Calculated properties

| Crystal | Space group | Method | Remark | Enthalpy of formation [eV/atom] |
|---|---|---|---|---|
| Al3Sb2P | Cmc2_1, no. 36 | SCAN | doubtful: it includes the strain energy of another functional's geometry | -0.36 |